## alpha-Ta, pressure: 4.5 GPa
revPBE results
electronic DOS in a window of about ±0.2 eV centered on the Fermi energy: 1.272 states/eV per atom
average electron speed at the Fermi level: 6.262 10⁵ m/s
Drude ħω_p (rms average over x, y and z): 9.251 eV
ρ0λ averaged over transport directions: 4.067 10⁻¹⁶ Ω m²
experiment: Ta (Im-3m) at ambient pressure: plasma energy 6.2 eV

## AlNaSi (P4/nmm)
PW91 results
electronic DOS in a window of about ±0.2 eV centered on the Fermi energy: 0.130 states/eV per atom

## AuCu3-type In₃Y, pressure: 8 GPa
PBEsol results
electronic DOS in a window of about ±0.2 eV centered on the Fermi energy: 0.436 states/eV per atom
Drude ħω_p (rms average over x, y and z): 6.510 eV
ρ0λ averaged over transport directions: 10.74 10⁻¹⁶ Ω m²

## Ga2PSb (R-3m)
LDA results
electronic DOS in a window of about ±0.2 eV centered on the Fermi energy: 0.419 states/eV per atom
average electron speed at the Fermi level: 9.612 10⁵ m/s

## Ba₂O₃Pd (Immm)
LDA results
electronic DOS in a window of about ±0.2 eV centered on the Fermi energy: 0.151 states/eV per atom

## CN₂Nb₂Ti (I4/mmm)
r2SCAN+D3(BJ)+SOC results
electronic DOS in a window of about ±0.2 eV centered on the Fermi energy: 0.335 states/eV per atom

## perovskite CaH₃Ni
PBE results
electronic DOS in a window of about ±0.2 eV centered on the Fermi energy: 0.173 states/eV per atom

## AlB2-type MgB2 (P6/mmm), -0.5% uniaxial strain along [11-20]
RPBE results
electronic DOS in a window of about ±0.2 eV centered on the Fermi energy: 0.237 states/eV per atom
average electron speed at the Fermi level: 8.247 10⁵ m/s
strain-induced change in total energy: 0.279 meV per atom
uniaxial stress (+ tensile, − compressive): -2.045 GPa

## CdCuP (P6₃/mmc)
PW91 results
electronic DOS in a window of about ±0.2 eV centered on the Fermi energy: 0.281 states/eV per atom

## WTaCuAl5 (P4/mmm)
PBEsol results
electronic DOS in a window of about ±0.2 eV centered on the Fermi energy: 0.379 states/eV per atom
Hill shear modulus: 95.61 GPa
isotropic Young's modulus in the Voigt–Reuss–Hill (VRH) scheme: 237.3 GPa
single-crystal elastic constant C11: 236.2 GPa
single-crystal elastic constant C12: 152.1 GPa
single-crystal elastic constant C13: 75.25 GPa

## rock-salt AsSc, pressure: 8 GPa
r2SCAN results
electronic DOS in a window of about ±0.2 eV centered on the Fermi energy: 0.112 states/eV per atom
Drude ħω_p (rms average over x, y and z): 3.021 eV
ρ0λ averaged over transport directions: 42.42 10⁻¹⁶ Ω m²

## BNb (Cmcm), cell parameters taken from WB
RPBE results
electronic DOS in a window of about ±0.2 eV centered on the Fermi energy: 0.221 states/eV per atom
average electron speed at the Fermi level: 6.327 10⁵ m/s

## B2 RuSi, -1.5% axial strain in the [110] direction
PBE results
remark: doubtful
electronic DOS in a window of about ±0.2 eV centered on the Fermi energy: 0.131 states/eV per atom

## RhO2 (P42/mnm)
PBEsol results
electronic DOS in a window of about ±0.2 eV centered on the Fermi energy: 0.601 states/eV per atom
Hill shear modulus: 100.5 GPa
isotropic Young's modulus in the Voigt–Reuss–Hill (VRH) scheme: 268.1 GPa
single-crystal elastic constant C11: 307.6 GPa
single-crystal elastic constant C12: 252.7 GPa
single-crystal elastic constant C13: 193.3 GPa

## AlCuIrRu (P4mm)
PBEsol results
electronic DOS in a window of about ±0.2 eV centered on the Fermi energy: 0.864 states/eV per atom
average electron speed at the Fermi level: 2.753 10⁵ m/s
Hill shear modulus: 100.4 GPa
isotropic Young's modulus in the Voigt–Reuss–Hill (VRH) scheme: 263.4 GPa
single-crystal elastic constant C11: 346.6 GPa
single-crystal elastic constant C12: 168.7 GPa

## B2 RuZr (Pm3̄m), (001) in-plane biaxial strain of +3%
PBEsol results
electronic DOS in a window of about ±0.2 eV centered on the Fermi energy: 0.336 states/eV per atom
Drude ħω_p (rms average over x, y and z): 4.671 eV
basal-plane Drude plasma energy ħω_p: 4.624 eV
unscreened plasma frequency along c: 4.764 eV
ρ0λ averaged over transport directions: 16.39 10⁻¹⁶ Ω m²
in-plane ρλ product: 16.23 10⁻¹⁶ Ω m²

## C₂Mo₂NTa (P3̄m1), cell parameters taken from Hf₂TaC₂N
PBE results
electronic DOS in a window of about ±0.2 eV centered on the Fermi energy: 0.595 states/eV per atom

## antiperovskite Ca₃GeN
PBE results
electronic DOS in a window of about ±0.2 eV centered on the Fermi energy: 0.760 states/eV per atom

## CaNi2P2 (I4/mmm)
PBEsol results
electronic DOS in a window of about ±0.2 eV centered on the Fermi energy: 0.425 states/eV per atom
Drude ħω_p (rms average over x, y and z): 4.716 eV
basal-plane Drude plasma energy ħω_p: 4.339 eV
unscreened plasma frequency along c: 5.393 eV
ρ0λ averaged over transport directions: 11.94 10⁻¹⁶ Ω m²
in-plane ρλ product: 13.51 10⁻¹⁶ Ω m²

## NbRe₂ (I4/mmm)
rev-vdW-DF2 results
electronic DOS in a window of about ±0.2 eV centered on the Fermi energy: 0.789 states/eV per atom
average electron speed at the Fermi level: 6.241 10⁵ m/s

## rock-salt CNb (Fm3̄m), +2.4% axial strain in the [110] direction
r2SCAN results
electronic DOS in a window of about ±0.2 eV centered on the Fermi energy: 0.363 states/eV per atom
average electron speed at the Fermi level: 8.216 10⁵ m/s
Drude ħω_p (rms average over x, y and z): 7.576 eV
ρ0λ averaged over transport directions: 7.218 10⁻¹⁶ Ω m²
strain-induced change in total energy: 9.765 meV per atom
uniaxial stress (+ tensile, − compressive): 11.46 GPa

## MoW₂ (I4/mmm)
r2SCAN results
electronic DOS in a window of about ±0.2 eV centered on the Fermi energy: 0.459 states/eV per atom
average electron speed at the Fermi level: 7.826 10⁵ m/s
Drude ħω_p (rms average over x, y and z): 7.671 eV
basal-plane Drude plasma energy ħω_p: 7.691 eV
unscreened plasma frequency along c: 7.630 eV
ρ0λ averaged over transport directions: 7.998 10⁻¹⁶ Ω m²

## TaTiC2 (P-4m2)
PBEsol results
electronic DOS in a window of about ±0.2 eV centered on the Fermi energy: 0.354 states/eV per atom
average electron speed at the Fermi level: 5.508 10⁵ m/s
Drude ħω_p (rms average over x, y and z): 4.707 eV
basal-plane Drude plasma energy ħω_p: 4.713 eV
unscreened plasma frequency along c: 4.694 eV
ρ0λ averaged over transport directions: 12.74 10⁻¹⁶ Ω m²

## blue gold (AuIn₂), -1% axial strain in the [001] direction
PBE results
electronic DOS in a window of about ±0.2 eV centered on the Fermi energy: 0.352 states/eV per atom
average electron speed at the Fermi level: 11.59 10⁵ m/s
strain-induced change in total energy: 0.293 meV per atom
uniaxial stress (+ tensile, − compressive): -0.387 GPa

## CNNb₂ (P3m1)
optB88-vdW results
electronic DOS in a window of about ±0.2 eV centered on the Fermi energy: 0.724 states/eV per atom
average electron speed at the Fermi level: 3.433 10⁵ m/s

## epsilon-H₂Ti, pressure: 3 GPa
AM05 results
electronic DOS in a window of about ±0.2 eV centered on the Fermi energy: 0.354 states/eV per atom

## FeTi₂ (I4/mcm)
PBEsol results
electronic DOS in a window of about ±0.2 eV centered on the Fermi energy: 1.133 states/eV per atom
Hill shear modulus: 22.86 GPa
isotropic Young's modulus in the Voigt–Reuss–Hill (VRH) scheme: 65.39 GPa
single-crystal elastic constant C11: 189.0 GPa
single-crystal elastic constant C12: 183.8 GPa
single-crystal elastic constant C13: 98.41 GPa

## AsCuLi₂ (P6₃/mmc)
PBEsol results
electronic DOS in a window of about ±0.2 eV centered on the Fermi energy: 0.084 states/eV per atom
Hill shear modulus: 41.03 GPa
isotropic Young's modulus in the Voigt–Reuss–Hill (VRH) scheme: 99.47 GPa
single-crystal elastic constant C11: 159.1 GPa
single-crystal elastic constant C12: 49.84 GPa
single-crystal elastic constant C13: 12.04 GPa

## Cu₂NbTi (Pmmm), cell parameters taken from TiMoCu₂
r2SCAN results
electronic DOS in a window of about ±0.2 eV centered on the Fermi energy: 0.819 states/eV per atom
average electron speed at the Fermi level: 4.181 10⁵ m/s
Drude ħω_p (rms average over x, y and z): 6.303 eV
ρ0λ averaged over transport directions: 6.813 10⁻¹⁶ Ω m²

## cubic Laves phase Rh₂Sr
r2SCAN results
electronic DOS in a window of about ±0.2 eV centered on the Fermi energy: 1.047 states/eV per atom
Drude ħω_p (rms average over x, y and z): 4.484 eV
ρ0λ averaged over transport directions: 9.454 10⁻¹⁶ Ω m²

## γ-HZr (P4₂/mmc)
r2SCAN results
electronic DOS in a window of about ±0.2 eV centered on the Fermi energy: 0.437 states/eV per atom
average electron speed at the Fermi level: 3.452 10⁵ m/s
Drude ħω_p (rms average over x, y and z): 3.900 eV
basal-plane Drude plasma energy ħω_p: 3.181 eV
unscreened plasma frequency along c: 5.040 eV
ρ0λ averaged over transport directions: 14.24 10⁻¹⁶ Ω m²

## ZrHfC2 (P-6m2), on the lattice of ZrWC2
SCAN results
electronic DOS in a window of about ±0.2 eV centered on the Fermi energy: 0.141 states/eV per atom